Simulation summary

## amorphous form of InGaZnO₄, O atom (bonded to 2 In and 2 Zn; 2.83 Å from the defect) at an O vacancy (charge 0; the missing O was bonded to 1 In, 1 Ga and 2 Zn; nearest metals Ga at 1.8 Å, In at 2.3 Å, Zn at 2.5 Å, Zn at 2.5 Å and Zn at 3.2 Å)
LAK on r²SCAN geometries results
remark: such values missed their lab check; a learned potential made the glass
¹⁷O quadrupolar coupling constant C_Q: -0.93 MHz

## amorphous oxide with a metal composition of In:Ga:Zn = 2:2:1, O atom (bonded to 2 In and 1 Ga at 1.82 to 2.11 Å), defect-free, melt-quenched sample 3
r²SCAN with semicore states results
remark: such values missed their lab check; a learned potential made the glass
¹⁷O quadrupolar coupling constant C_Q: 5.10 MHz

## amorphous oxide with a metal composition of In:Ga:Zn = 1:2:1, O atom (bonded to 2 Ga and 1 Zn at 1.85 to 1.90 Å), defect-free, melt-quenched sample 4
r²SCAN with semicore states results
remark: such values missed their lab check; a learned potential made the glass
¹⁷O quadrupolar coupling constant C_Q: 5.59 MHz

## amorphous Ga2O3, O atom (bonded to 3 Ga at 1.85 to 1.92 Å) (the lower in coupling of 2 such), defect-free, quenched sample 4
r²SCAN with semicore states results
remark: such values missed their lab check; a learned potential made the glass
¹⁷O quadrupolar coupling constant C_Q: 5.74 MHz

## amorphous ternary oxide containing gallium and zinc in a mole ratio of 1 to 2, O atom (bonded to 1 Ga and 2 Zn at 1.80 to 1.96 Å), defect-free, melt-quenched sample 1
LAK on r²SCAN geometries results
remark: such values missed their lab check; a learned potential made the glass
¹⁷O quadrupolar coupling constant C_Q: 4.30 MHz

## amorphous oxide with a metal composition of In:Ga:Zn = 1:3:6, O atom (bonded to 1 In, 1 Ga and 1 Zn at 1.82 to 2.03 Å), defect-free, melt-quenched sample 4
r²SCAN with semicore states results
remark: such values missed their lab check; a learned potential made the glass
¹⁷O quadrupolar coupling constant C_Q: 6.23 MHz

## amorphous oxide with a metal composition of In:Ga:Zn = 1:1:4, O atom (bonded to 2 In and 2 Zn at 1.96 to 2.20 Å), defect-free, melt-quenched sample 3
HSE06 on r²SCAN geometries results
remark: such values missed their lab check; a learned potential made the glass
¹⁷O quadrupolar coupling constant C_Q: -2.70 MHz

## amorphous oxide with a metal composition of In:Ga:Zn = 3:1:2, O atom (bonded to 4 In; 3.05 Å from the defect) at interstitial H (charge -1; as H on metal; nearest metals In at 1.8 Å, In at 2.1 Å, Zn at 2.6 Å, Ga at 3.1 Å and In at 3.2 Å)
r²SCAN results
remark: such values missed their lab check; a learned potential made the glass; usually not the lowest form at this charge
¹⁷O quadrupolar coupling constant C_Q: -1.78 MHz
quadrupole asymmetry parameter η: 0.58

## amorphous ternary oxide containing gallium and zinc in a mole ratio of 2 to 1, O atom (bonded to 2 Ga and 1 Zn; 2.85 Å from the defect) (the lower in coupling of 2 such) at an O vacancy holding two H (charge 0; as two H on metals; the missing O was bonded to 3 Ga; nearest metals Ga at 1.6 Å, Ga at 2.2 Å, Ga at 3.1 Å, Zn at 3.2 Å and Ga at 3.3 Å)
LAK on r²SCAN geometries results
remark: such values missed their lab check; a learned potential made the glass
¹⁷O quadrupolar coupling constant C_Q: 3.01 MHz

## amorphous oxide with a metal composition of In:Ga:Zn = 1:3:2, O atom (bonded to 3 Ga; 3.49 Å from the defect) at an O vacancy holding two H (charge +2; as one H on metal and a hydroxyl; the missing O was bonded to 2 In, 1 Ga and 1 Zn; nearest metals Ga at 1.7 Å, In at 2.2 Å, Zn at 2.6 Å, In at 2.7 Å and Ga at 3.7 Å)
LAK on r²SCAN geometries results
remark: such values missed their lab check; a learned potential made the glass
¹⁷O quadrupolar coupling constant C_Q: 4.19 MHz

## amorphous oxide with a metal composition of In:Ga:Zn = 4:2:3, O atom (bonded to 1 In, 1 Ga and 1 Zn at 1.83 to 2.10 Å) (the lower in coupling of 2 such), defect-free, melt-quenched sample 6
r²SCAN with semicore states results
remark: such values missed their lab check; a learned potential made the glass
¹⁷O quadrupolar coupling constant C_Q: 4.27 MHz

## amorphous ternary oxide containing indium and zinc in a mole ratio of 1 to 3, O atom (bonded to 1 In and 3 Zn at 1.91 to 2.11 Å), defect-free, melt-quenched sample 3
r²SCAN with semicore states results
remark: such values missed their lab check; a learned potential made the glass
¹⁷O quadrupolar coupling constant C_Q: 2.24 MHz

## amorphous In-Ga-Zn oxide (In:Ga:Zn = 1:1:2), O atom (bonded to 1 In, 1 Ga and 1 Zn; 1.75 Å from the defect) at interstitial H (charge +1; as a hydroxyl; nearest metals Zn at 2.6 Å, In at 2.6 Å, In at 2.8 Å, Zn at 2.8 Å and Ga at 3.0 Å)
r²SCAN results
remark: such values missed their lab check; a learned potential made the glass
¹⁷O quadrupolar coupling constant C_Q: 3.24 MHz
quadrupole asymmetry parameter η: 0.89

## amorphous ternary oxide containing indium and gallium in a mole ratio of 1 to 1, O atom (bonded to 3 In and 1 Ga; 2.95 Å from the defect) at interstitial H (charge -1; as H on metal; nearest metals Ga at 1.6 Å, Ga at 2.5 Å, Ga at 2.5 Å, In at 2.9 Å and Ga at 3.2 Å)
LAK on r²SCAN geometries results
remark: such values missed their lab check; a learned potential made the glass; usually not the lowest form at this charge
¹⁷O quadrupolar coupling constant C_Q: -1.54 MHz

## amorphous form of In₂O₃, O atom (bonded to 3 In; 2.73 Å from the defect) at interstitial H (charge -1; as H on metal; nearest metals In at 1.8 Å, In at 2.0 Å, In at 3.1 Å, In at 3.4 Å and In at 3.4 Å)
LAK on r²SCAN geometries results
remark: such values missed their lab check; a learned potential made the glass; usually not the lowest form at this charge; includes a lasting rearrangement of the glass
¹⁷O quadrupolar coupling constant C_Q: 5.55 MHz

## amorphous oxide with a metal composition of In:Ga:Zn = 2:1:1, O atom (bonded to 3 In; 3.15 Å from the defect) at an O vacancy (charge 0; the missing O was bonded to 3 In and 1 Zn; nearest metals Zn at 1.7 Å, In at 1.8 Å, In at 2.2 Å, In at 2.6 Å and Zn at 3.5 Å)
r²SCAN results
remark: such values missed their lab check; a learned potential made the glass
¹⁷O quadrupolar coupling constant C_Q: 5.26 MHz
quadrupole asymmetry parameter η: 0.31

## amorphous ternary oxide containing indium and zinc in a mole ratio of 1 to 2, O atom (bonded to 3 In and 1 Zn; 2.65 Å from the defect) at an O vacancy holding one H (charge +1; as H on metal; the missing O was bonded to 1 In and 2 Zn; nearest metals Zn at 1.9 Å, In at 2.0 Å, Zn at 2.0 Å, In at 3.2 Å and Zn at 3.3 Å)
LAK on r²SCAN geometries results
remark: such values missed their lab check; a learned potential made the glass
¹⁷O quadrupolar coupling constant C_Q: 2.60 MHz

## amorphous In-Ga oxide (In:Ga = 3:1), O atom (bonded to 2 In and 1 Ga; 3.90 Å from the defect) at an O vacancy holding two H (charge +2; as one H on metal and a hydroxyl; the missing O was bonded to 1 In and 2 Ga; nearest metals In at 1.8 Å, Ga at 1.8 Å, Ga at 2.7 Å, Ga at 2.9 Å and Ga at 3.5 Å)
r²SCAN results
remark: such values missed their lab check; a learned potential made the glass
¹⁷O quadrupolar coupling constant C_Q: 4.00 MHz
quadrupole asymmetry parameter η: 0.23

## amorphous oxide with a metal composition of In:Ga:Zn = 1:4:1, O atom (bonded to 2 Ga and 1 Zn at 1.84 to 1.99 Å), defect-free, melt-quenched sample 2
HSE06 on r²SCAN geometries results
remark: such values missed their lab check; a learned potential made the glass
¹⁷O quadrupolar coupling constant C_Q: 5.77 MHz